| crystal | space group | system | functional | remark | surface formation energy [J/m²] |
|---|---|---|---|---|---|
| BaUO4 (barium monouranate) | P21/c | (11-1)-oriented surface | r2SCAN+rVV10 | - | 0.79 |
| Pt2ZnAl (331) surface | Fm-3m | - | r2SCAN | - | 1.33 |
| AcGaSi | I41md | (112) surface | r2SCAN | - | 0.84 |
| Li2Nb2Rh3 (001) surface | I4/mmm | - | r2SCAN+rVV10 | - | 0.52 |
| Cu2Al3 (01-12) surface | P-3m1 | - | r2SCAN | - | 1.09 |
| AuCu3-type YIn3 (111) surface | - | - | r2SCAN+rVV10 | - | 0.86 |
| LuPt (211) surface | Pm-3m | - | r2SCAN+rVV10 | - | 1.61 |
| NiSi2 (nickel disilicide) | Fm-3m | (110)-oriented surface, nonmagnetic calculation | PBE | - | 1.09 |
| zinc blende mercury(II) telluride (211) surface | - | - | PBE | - | 0.16 |
| Rb4LiSiO4 | I-4 | (110) surface | PBE | - | 0.05 |
| ZnSnF6 (zinc hexafluorostannate) | R-3 | (01-12)-oriented surface | rev-vdW-DF2 | - | 0.41 |
| PdPtSi3 (20-21) surface | P63mc | - | r2SCAN | - | 1.18 |
| BaY2MgO5 (001) surface | Immm | - | r2SCAN | - | 1.27 |
| LiPN2 (010) surface | Pna21 | - | r2SCAN | - | 1.96 |
| CsPt2 (112) surface | Cmmm | - | PBE | - | 0.41 |
| BaSc2Ga2 (103) surface | I4/mmm | - | PBE | - | 0.68 |
| RaPtSi (100) surface | P21/c | - | r2SCAN | - | 0.45 |
| LaRe2 (111) surface | Fd-3m | - | PBE | - | 1.26 |
| BaSrPtAl (0001) surface | P3m1 | - | r2SCAN+rVV10 | - | 0.29 |
| Cs2PdBr4F2 (100) surface | I4/mmm | - | r2SCAN+rVV10 | - | 0.20 |
| Cs2Li5Pt10 (100) surface | Amm2 | alternative termination | r2SCAN | - | 0.70 |
| Ti3Rh9Pt6H2 (010) surface | C2 | - | r2SCAN | - | 1.26 |
| CsNO2 | Cm | (10-1) surface | r2SCAN+rVV10 | may be polar | 0.25 |
| ZrVP (102) surface | Pnma | - | r2SCAN | - | 2.37 |
| NaBaPt (111) surface | F-43m | - | PBE | - | 0.33 |
| Cs2YbI2Br2 (103) surface | I4/mmm | - | r2SCAN+rVV10 | perhaps lowered by a distortion | 0.25 |
| BaLuPt (001) surface | P4/nmm | - | r2SCAN+rVV10 | - | 0.39 |
| AcPt2Si2 (113) surface | P4/nmm | - | r2SCAN | - | 1.24 |
| B11 TiCu (102) surface | - | - | PBE | - | 1.92 |
| Pd9P | P-62m | (11-20) surface | r2SCAN | - | 1.48 |
| SrZrPt2 | Pmmn | (001) surface | r2SCAN+rVV10 | - | 0.56 |
| CaLa2Ir3Sn3 (001) surface | Amm2 | - | PBE | - | 1.04 |